Computed values

Au2 In4 La3 (C2/m) by r²SCAN -> elastic constant (C11) 106 GPa, elastic constant (C12) 57.2 GPa, elastic constant (C13) 34.0 GPa, elastic constant (C22) 128 GPa, elastic constant (C23) 46.4 GPa, elastic constant (C33) 108 GPa
Mg5 Ni1 Pt6 (Immm) by r²SCAN -> bulk modulus 149 GPa
Am1 Nb1 O6 Ra2 (Fm-3m) by HSE06 -> calculated least direct gap 2.57 eV
Ag4 Li3 Zn2 (P-3m1) by r²SCAN -> mean Bader charge (Li) 0.85 e, mean Bader charge (Ag) -0.64 e, mean Bader charge (Zn) -0.01 e
Ca4 H22 Mg4 Ru3 (P-43m) by r²SCAN -> energy above hull 0.0 meV/atom, cohesive energy 3.15 eV/atom, density 3.07 g/cm³
Ru1 Se6 Ti3 (R-3) by r²SCAN -> bulk modulus 68 GPa
Ag1 In1 La2 Te5 (Cmc2₁) by HSE06 -> calculated band gap 1.1 eV
KMg4AsP2 (P4/mmm) by r²SCAN -> distance to the next valence band 0.21 eV
Ba1 Sb2 Sn1 Zn1 (Cmc2₁) by r²SCAN+rVV10 (remark: metallic, and in good metals electrons carry most of the heat) -> bulk over shear modulus 1.72, longitudinal sound speed 3.29 km/s, transverse sound speed 1.89 km/s, mean sound speed 2.10 km/s, Debye temperature 198 K, minimum lattice thermal conductivity 0.40 W/(m K)
Mo2 Nb1 W5 (I4/mmm) by r²SCAN -> formation energy 0.0 eV/atom
Na7U5Si4O24 (P-1) by r²SCAN+U -> mean Bader charge (Na) 0.90 e, mean Bader charge (U) 2.88 e, mean Bader charge (Si) 3.31 e, mean Bader charge (O) -1.41 e
WCr (Pm-3m) by r²SCAN -> magnetic moment 0.0 μB/atom
I3 Tl1 (Pnma) by r²SCAN+rVV10 -> formation energy -0.4 eV/atom
Ga1 Gd2 O7 Sb1 (Imma) by HSE06 -> calculated band gap 4.2 eV
Cs3RbNa2Bi2 (P3m1) by r²SCAN+rVV10 -> electron effective mass 0.15 m_e
thiospinel NiCo₂S₄ by r²SCAN -> interband ε2 (3 eV) 11, interband ε2 (5 eV) 3.9